Calculated properties

HSE gives Y2ZnIn [Fm-3m] (+1% biaxial strain in the (110) plane) a theoretical energy band gap of 0.0 eV.
HSE predicts that BaCrSO [P21/m] (remark: doubtful) has a theoretical energy band gap of 1.8 eV.